DFT results

davemaoite (CaO<sub>3</sub>Si) (Pm-3m), uniaxial ε_[001] = +2%, ε<sub>⊥</sub> = 0; MACE-MPA-0+D3(BJ) (machine-learned potential) (remark: without LO-TO splitting); top optical phonon 727 cm⁻¹
Cd<sub>2</sub>OS (I-42d); MACE-MPA-0+D3(BJ) (machine-learned potential); energy of formation -0.9 eV per atom
L12 Co<sub>3</sub>Ta (Pm-3m); LAK; density of states within about 0.2 eV of the Fermi level 0.638 states/eV per atom; mean Fermi velocity 2.890 10⁵ m/s
AgI<sub>2</sub>Tl (I4/mcm), under 4 GPa pressure; HSE06 hybrid DFT; computed smallest direct gap 1.674 eV
Cu3AsSe4 (I-42m), +3% shear strain between [110] and [001]; HSE06 hybrid DFT (remark: doubtful); computed smallest direct gap 0.363 eV [measured: unstrained Cu3AsSe4 (I-42m): band gap 0.88 eV (298 K)]
ordered PtSe<sub>1.2</sub>Te<sub>0.8</sub> (P3m1); rVV10 (remark: without LO-TO splitting); top optical phonon 189 cm⁻¹
Cu<sub>2</sub>Ni (I4/mmm); r2SCAN meta-GGA; volume 11 Å³ per atom
Gd6TeO12 (R-3); GGA-PBEsol; net moment 2.2 μB per atom
Pt3Al (P-6m2); SCAN (remark: doubtful); mean Fermi velocity 6.977 10⁵ m/s
B19 MoRh (Pmma), +1.2% uniaxial strain parallel to [010]; r2SCAN meta-GGA; density of states within about 0.2 eV of the Fermi level 0.777 states/eV per atom; mean Fermi velocity 5.163 10⁵ m/s; energy relative to the unstrained cell 2.952 meV/atom; uniaxial stress, positive in tension 5.319 GPa
GaAl3As4 (P-43m); r2SCAN meta-GGA; lowest optical phonon at the zone centre (negative if imaginary) 88.93 cm⁻¹; mean lattice thermal conductivity at 300 K 49.16 W/(m K); mean lattice thermal conductivity at 300 K with a single isotope of each element 49.96 W/(m K)
AsB<sub>3</sub>N<sub>2</sub> (I-4m2), +0.75% uniaxial strain parallel to [110]; GGA-PBEsol; volume 8 Å³ per atom
ordered Na<sub>0.75</sub>Li<sub>1.25</sub>S (Pm); GGA-PBEsol (remark: doubtful: the cell and its end members may not have kept one structure); energy of mixing from Li2S and Na2S in the Pnma structure 34.80 meV/atom
InS<sub>3</sub>Y (Cmc2<sub>1</sub>); r2SCAN+D3(BJ)-ATM+SOC; energy of formation -1.6 eV per atom
LiNb3O8 (Cm); SCAN+rVV10; energy of formation -2.9 eV per atom
beta-ErH2 (Fm-3m), +2% biaxial strain in the (110) plane; r2SCAN meta-GGA; net moment 0.9 μB per atom
F<sub>2</sub>Fe<sub>2</sub>OPb<sub>2</sub>S<sub>2</sub> (I4/mmm), biaxially strained by -2% in the (001) plane; r2SCAN meta-GGA (remark: doubtful: the run may have ended in a false, metastable or unconverged electronic or spin state; without LO-TO splitting); top optical phonon 596 cm⁻¹
AsLi<sub>2</sub>Na (R3m); HSE06 hybrid DFT; computed band gap 0.9 eV
O<sub>3</sub>SnTi (P2<sub>1</sub>/m); r2SCAN+rVV10; energy of formation -2.6 eV per atom
ordered Ge<sub>0.25</sub>Sn<sub>0.5</sub>Si<sub>0.25</sub> (Cm); MACE-MPA-0 (machine-learned potential); longitudinal speed of sound in a polycrystal 3.846 km/s; transverse speed of sound in a polycrystal 1.792 km/s; elastic Debye temperature 193.5 K
BaMg<sub>2</sub>O<sub>8</sub>Sb<sub>2</sub> (R-3); r2SCAN meta-GGA; hole mass (harmonic mean over directions) 1.741 m_e
CaRhSn5 (P4/mmm); SevenNet-l3i5 (machine-learned potential) (remark: without LO-TO splitting); top optical phonon 155 cm⁻¹
BaO<sub>8</sub>V<sub>2</sub>Zr (P-3m1); HISS+SOC (remark: doubtful); hole mass (harmonic mean over directions) 1.902 m_e
Pb4CGe3 (P-4m2), -1.5% biaxial strain in the (001) plane; rev-vdW-DF2; density of states within about 0.2 eV of the Fermi level 0.254 states/eV per atom; energy relative to the unstrained cell 2.087 meV/atom; mean in-plane stress, positive in tension -0.824 GPa
ordered Hg<sub>0.4</sub>Zn<sub>0.6</sub>S (R3m), +2% uniaxial strain parallel to [11-20]; GGA-PBEsol; energy relative to the unstrained cell 1.667 meV/atom; uniaxial stress, positive in tension 1.238 GPa
AuMgZr<sub>2</sub> (P4mm), lattice fixed to that of MgZr<sub>2</sub>Rh; WC; computed band gap 0.0 eV
AgBaMg<sub>2</sub>Zn (I4mm); GGA-PBEsol; elastic constant C33 51.03 GPa; elastic constant C44 19.34 GPa; Poisson's ratio (Hill average) 0.387
Al<sub>2</sub>In<sub>2</sub>N<sub>3</sub>P (Cm); GGA-PBEsol; volume 15 Å³ per atom
Rb4HCl3 (Cmmm), at 6 GPa; HSE06 hybrid DFT; computed smallest direct gap 5.405 eV
Mg<sub>8</sub>OTe<sub>7</sub> (P3m1); PET-MAD-S 1.6 (machine-learned potential); shear modulus (Hill average) 14.38 GPa; Young's modulus (Hill average) 38.55 GPa; highest zone-centre vibration of the computed cell 414.9 cm⁻¹; energy of mixing from MgTe and MgO in the P63mc structure 110.9 meV/atom; Poisson's ratio (Hill average) 0.341; longitudinal speed of sound in a polycrystal 3.930 km/s
InMg<sub>2</sub>NbO<sub>6</sub> (R3); HISS; volume 11 Å³ per atom
As<sub>3</sub>B<sub>4</sub>In<sub>2</sub>N<sub>3</sub> (P3m1); mBEEF; energy of formation -0.1 eV per atom